optB86b-vdW gives C substituting for Ge (next to 1 Si and 3 Sn) in Si2GeSn (space group P3m1) (1 in 8) (remark: doubtful: it includes the strain energy of another functional's geometry) a substitutional energy of 1.37 eV. DFT (PBE) gives Fe substituting for Mn in MnS2 (space group Pa-3) (12.5% Fe) an electronic density of states near the Fermi level (within about 0.4 eV) of 0.492 states/eV per atom, a spin polarization near the Fermi level of -91.26 %, a M_tot per cell of 7.01 μ_B and a largest atomic spin magnetic moment of 1.152 μ_B. DFT (PBEsol) gives a freestanding sheet of hafnium ditelluride (HfTe2) a work function φ of 4.77 eV. MACE-MPA-0+D3(BJ) (machine-learned potential) predicts that TiHfMgO5 (space group Amm2) has a formation energy per atom of -3.35 eV atom⁻¹.